Computed values

compound & space group & functional & result \\
\hline
La-Y-Sc compound LaYSc$_6$ & P-6m2, no. 187 & HSE06 & single-crystal elastic constant C33 92.52 GPa; single-crystal elastic constant C44 20.73 GPa; ν$_{VRH}$ 0.301 \\
Ta-Pt-Zn compound TaPt$_4$Zn$_3$ & P4/mmm, no. 123 & PBEsol & single-crystal elastic constant C33 270.0 GPa; single-crystal elastic constant C44 102.0 GPa; ν$_{VRH}$ 0.325 \\
Ru-Cu-Al compound Ru$_4$Cu$_3$Al$_7$ & P4/mmm, no. 123 & PBEsol & single-crystal elastic constant C33 275.5 GPa; single-crystal elastic constant C44 107.3 GPa; ν$_{VRH}$ 0.270 \\
Ni2ZnAl2 & P4/mbm & HSE06 & single-crystal elastic constant C33 208.7 GPa; single-crystal elastic constant C44 97.59 GPa; ν$_{VRH}$ 0.259 \\
Hf$_2$AsP & R3m, no. 160 & PBEsol & single-crystal elastic constant C33 245.4 GPa; single-crystal elastic constant C44 125.6 GPa; ν$_{VRH}$ 0.255; longitudinal sound speed in the polycrystalline material 4.966 km/s; polycrystalline transverse sound velocity 2.848 km/s; Debye temperature from elastic constants 357.4 K \\
Ir-In-Al compound Ir$_3$InAl$_2$ & P4/mmm, no. 123 & PBEsol & single-crystal elastic constant C33 300.8 GPa; single-crystal elastic constant C44 100.8 GPa; ν$_{VRH}$ 0.312; longitudinal sound speed in the polycrystalline material 4.978 km/s; polycrystalline transverse sound velocity 2.604 km/s; Debye temperature from elastic constants 356.1 K \\
Ti2Ru3Ga & P4/mmm & PBEsol & single-crystal elastic constant C33 402.9 GPa; single-crystal elastic constant C44 85.23 GPa; ν$_{VRH}$ 0.303; longitudinal sound speed in the polycrystalline material 6.327 km/s; polycrystalline transverse sound velocity 3.366 km/s; Debye temperature from elastic constants 466.0 K \\
titanium palladium antimonide (Ti$_5$PdSb$_2$) & I4/mcm, no. 140 & PBEsol & single-crystal elastic constant C33 232.4 GPa; single-crystal elastic constant C44 14.02 GPa; ν$_{VRH}$ 0.363 \\
Nb-Mo-Ni compound Nb$_4$MoNi & P4/mmm, no. 123 & PBEsol & single-crystal elastic constant C33 275.6 GPa; single-crystal elastic constant C44 50.55 GPa; ν$_{VRH}$ 0.378; longitudinal sound speed in the polycrystalline material 5.513 km/s; polycrystalline transverse sound velocity 2.445 km/s; Debye temperature from elastic constants 326.1 K \\
Hf-Ti-Au-Cu compound HfTiAuCu & P4mm, no. 99 & PBEsol & single-crystal elastic constant C33 225.3 GPa; single-crystal elastic constant C44 90.12 GPa; ν$_{VRH}$ 0.304 \\
Ni2InBi3 & P42/mcm & PBEsol & single-crystal elastic constant C33 158.2 GPa; single-crystal elastic constant C44 11.28 GPa; ω$_{max}$(Γ) of the simulation cell 137.7 cm-1; ν$_{VRH}$ 0.378; longitudinal sound speed in the polycrystalline material 3.266 km/s; polycrystalline transverse sound velocity 1.446 km/s \\
CdZnSi$_2$As$_4$ & I-4, no. 82 & PBEsol & single-crystal elastic constant C33 99.21 GPa; single-crystal elastic constant C44 49.75 GPa; ν$_{VRH}$ 0.275; longitudinal sound speed in the polycrystalline material 4.957 km/s; polycrystalline transverse sound velocity 2.761 km/s; Debye temperature from elastic constants 323.8 K \\